DFT results

Cs₂MnV₂O₆Cl₂ (space group Cmm2, #35) by r²SCAN+U → average net Bader charge per Cs atom 0.90 e, average net Bader charge per Mn atom 1.53 e, average net Bader charge per V atom 2.27 e, average net Bader charge per O atom -1.04 e, average net Bader charge per Cl atom -0.80 e
Hf₂Ru₃Ga (space group P4/mmm, #123) by r2SCAN → average net Bader charge per Hf atom 1.59 e, average net Bader charge per Ru atom -1.18 e, average net Bader charge per Ga atom 0.37 e
Ba₂CuZn₂ (space group C2/m, #12) by r2SCAN → average net Bader charge per Ba atom 1.09 e, average net Bader charge per Cu atom -0.73 e, average net Bader charge per Zn atom -0.73 e
YAuS₂ (space group P6₃/mmc, #194) by r²SCAN+rVV10 → average net Bader charge per Y atom 2.05 e, average net Bader charge per Au atom 0.17 e, average net Bader charge per S atom -1.11 e